Simulation summary

When an antimony dopant on a silicon site in Ge2 Hf1 O8 Si1 (space group Pm) (1 in every 4 substituted) is calculated with DFT (r2SCAN), the energy of substitution is 4.97 eV.
When a lithium dopant on a palladium site in L12 PdCu$_3$ (1 in every 8 substituted) is calculated with PET-OMat-S (machine-learned potential), the energy of substitution is 0.22 eV.